Simulation summary

## LaYO3 (P3m1), +4.5% biaxial strain in the (10-10) plane, other dimensions held
mBJ results
remark: doubtful
hole mass (harmonic mean over directions): 1.792 m_e

## ordered Sn₀.₅Si₀.₅O₂ (P2, No. 3)
DFT-r2SCAN results
hole mass (harmonic mean over directions): 5.657 m_e

## Cu₃NbTe₂S₂ (Cmm2, No. 35), on the lattice of Cu3NbSe2S2
rSCAN results
hole mass (harmonic mean over directions): 0.409 m_e

## ordered Hf₀.₅Ti₀.₅O₂ (P4̄m2, No. 115), at 12 GPa
DFT-r2SCAN results
remark: doubtful
hole mass (harmonic mean over directions): 1.143 m_e

## SnPtS₄ (C2/m, No. 12)
DFT-r2SCAN results
hole mass (harmonic mean over directions): 0.535 m_e

## ordered Ge₀.₁Si₀.₉ (R3m, No. 160), +3% biaxial strain in the (0001) plane, other dimensions held
GFN1-xTB (tight binding) results
hole mass (harmonic mean over directions): 0.311 m_e
energy relative to the unstrained cell: 22.23 meV/atom
mean in-plane stress, positive in tension: 4.780 GPa

## PbCdBr₄ (P2/m, No. 10)
DFT-PBE results
hole mass (harmonic mean over directions): 1.199 m_e

## Ba₃Ti₂SnO₉ (Cmmm, No. 65), +2.25% shear strain between [010] and [100]
DFT-PBE results
remark: doubtful
hole mass (harmonic mean over directions): 1.256 m_e

## HfSi₇C₈ (P3m1, No. 156)
DFT-PBE results
hole mass (harmonic mean over directions): 0.887 m_e

## Lu₂ZnS₄ (Fd3̄m, No. 227), on the lattice of Lu2CdS4
DFT-PBE results
hole mass (harmonic mean over directions): 0.459 m_e
shear modulus (Hill average): 30.58 GPa
Young's modulus (Hill average): 75.93 GPa
elastic constant C11: 84.61 GPa
elastic constant C12: 31.10 GPa

## c-BN, at 3 GPa
GFN1-xTB (tight binding) results
hole mass (harmonic mean over directions): 0.742 m_e

## In2Ge2O7 (Fd-3m)
DFT-r2SCAN results
hole mass (harmonic mean over directions): 1.872 m_e